Computed values

At the r2SCAN level, tetragonal TaNi7P2 (I4/mmm, tetragonal) shows a ratio of absorption cross-section to particle volume for a small sphere suspended in water at wavelengths of 400 to 700 nm of 13 μm²/μm³ and a ratio of absorption cross-section to particle volume for a small sphere suspended in water at wavelengths of 700 to 1350 nm of 3.9 μm²/μm³.